How well do first-principles methods describe Cs2LuAgCl6 (Fm-3m)?

Lattice constant a: calculated: r2SCAN 10.63 Å | experiment: 10.626 Å (elpasolite (cubic K2NaAlF6 type), powder X-ray diffraction)